According to r2SCAN+rVV10, Co3Ag3Sb4 in Pm (no spin) has a volumetric mass density of 9.19 g/cm^3, a cohesive energy (E_coh) of 3.58 eV atom⁻¹ and a Fermi-level density of states of 0.44 per eV per atom. According to r2SCAN+rVV10, N2O7Si in No. 7 (remark: the magnetic order is undecided) has a largest local moment of 0.58 Bohr magnetons, a volume magnetization μ_0M of 0.00 T and a min(E_non-FM) − E_FM of 0.0 meV per magnetic atom. According to r2SCAN+U, VO (vanadium monoxide) in No. 194 has a volumetric mass density of 5.57 g/cm^3. When VO (Fm-3m) is measured, the density is 5.758 g/cm³. According to r2SCAN+rVV10, Si3Ta10 in No. 69 (spin-restricted) has a volume of 17 Å³ per atom. At the r2SCAN+U level, Li3MnAl3O7 in Cm shows an E(lowest collinear) − E(spin spiral) of 0.0 meV per magnetic atom, a departure from collinearity between the closest mutually rotated neighbouring moments in the spiral of 0.00 degrees and a spin-spiral rotation angle per unit length of 0 ° per nm. At the r²SCAN level, CuMn2AlTe4 in I-42m shows a K_0 of 47 GPa. At the r2SCAN+U level, La5O12V2 in No. 5 shows a calculated minimum direct energy gap of 1.57 eV. At the r2SCAN+rVV10 level, AlAsS3 in No. 12 shows a heat of formation of -0.7 eV atom⁻¹. At the HSE06 fit to orders level, Fe3O6PoSr2 in No. 121 (transition: Néel) shows a mean-field Néel temperature T_N from HSE06 energy mapping of 1333 K, a Weiss temperature θ from exchange constants fitted to HSE06 spin-configuration energies of -1452 K, a spin-wave bandwidth (HSE06, total-energy mapping) of 137 meV and a magnon speed from a fit to HSE06 energies of magnetic configurations of 43.4 km/s. According to r2SCAN+U, KFeO2 (potassium ferrite) in No. 122 has a K_0 of 60 GPa. According to r2SCAN+rVV10, LaIrCl in R-3m has a total magnetic moment per atom of 0.0 μ_B/atom. According to r2SCAN+rVV10, CuI6ORu2 in No. 7 has a heat of formation of -0.3 eV atom⁻¹. According to PBEsol+DMFT at 600 K with a fixed double counting, Ca3TiN3 in Cmcm has a magnetic-ion character at the poorer band edge in DMFT, set to 0 if gapless or if a wide band determines the gap of 0.00 %. At the r2SCAN+U level, Hf2NiO6 in No. 19 shows a volume of 11 Å³ per atom. At the r²SCAN level, LaVO4 (lanthanum vanadate) in No. 180 shows a total magnetic moment per atom of 0.0 μ_B/atom. At the r2SCAN+rVV10 level, MoS6V2 in No. 194 shows a volume of 18 Å³ per atom. According to HSE, CrS (chromium(II) sulfide) in No. 14 has a calculated minimum direct energy gap of 2.14 eV and a volumetric mass density of 4.00 g/cm^3. As measured, CrS (phase not stated) has a density of 3.97 g/cm³ (powder). At the r²SCAN level, CaSi2Sr4 in No. 62 (spin-restricted) shows a volumetric mass density of 2.51 g/cm^3 and a cohesive energy (E_coh) of 2.89 eV atom⁻¹. At the GGA-PBEsol level, the (100) surface of CaNbO3 in Pnma shows a γ_surf of 1.3 J/m². According to r²SCAN, BMn3Si in No. 221 has a heat of formation of 0.0 eV atom⁻¹. According to HSE, NaGaH4 (sodium gallium hydride) in No. 63 has a calculated minimum direct energy gap of 6.22 eV. At the r²SCAN level, B2Cs26P6Te7 in No. 147 shows a volume of 45 Å³ per atom. At the r²SCAN level, Ba3InSb4Y in No. 58 shows a heat of formation of -1.1 eV atom⁻¹. According to r2SCAN+rVV10, In2Se5Zn2 in No. 5 has a volume of 26 Å³ per atom.